First-principles data

HfO2: monoclinic HfO2 with 3 O added, in charge state −2, structure f79f4e by PBEsol -> energy from the start -0.29 eV
Si: the Si(001) surface with 2 N and 2 H added, structure 18f26c by DFT (r2SCAN) -> energy from the start -2.46 eV
MgO: MgO with 2 B, 1 C and 2 O added, and 2 Mg removed, structure 73b293 by PBEsol -> energy from the start -11.98 eV
Al2O3: α-Al2O3 with 1 Ga and 1 O added, and 1 Al removed, structure 8a6139 by PBEsol -> energy from the start -0.23 eV
SiC: 4H-SiC with 1 Al and 2 C added, and 2 Si removed, in charge state −1, structure 877fd5 by PBEsol -> energy from the start -0.02 eV
Ru: the Ru(0001) surface with 1 O, 2 Ru and 1 H added, structure f2d64e by PBEsol -> energy from the start -0.90 eV
Cu: the Cu(100) surface with 1 Cu and 2 Si added, structure f45df7 by PBEsol -> energy from the start -0.10 eV
BN: monolayer hexagonal BN with 3 C added and 1 N removed, structure bc6b81 by PBEsol -> energy from the start -0.49 eV
SiO2: α-quartz with 1 F and 2 H added, in charge state −1, structure 38e950 by DFT (r2SCAN) -> energy from the start -1.92 eV
GaN(10−10) surface with an additional 1 Ga and 4 H (configuration 507830) by PBEsol -> energy from the start -1.48 eV
AlN: AlN with 5 N added, in charge state +2, structure b4b699 by PBEsol -> energy from the start -0.97 eV
MoS2: monolayer MoS2 with 2 Ni and 1 Re added, and 1 Mo and 1 S removed, structure 61f67a by PBEsol -> energy from the start -0.29 eV
ZrO2: monoclinic ZrO2 with 2 Al and 1 O added, and 2 Zr removed, in charge state −1, structure 028a07 by DFT (r2SCAN) -> energy from the start -0.47 eV
C: diamond with 1 B and 1 S added, and 4 C removed, structure 5c1f7d by PBEsol -> energy from the start -0.96 eV
CdTe: CdTe with 1 As and 3 Se added, and 3 Te removed, in charge state +1, structure 5651e7 by PBEsol -> energy from the start 0.46 eV
Ge: the Ge(001) surface with 1 Cl, 1 Ge, 1 S and 2 H added, structure 54e63f by PBEsol -> energy from the start -0.09 eV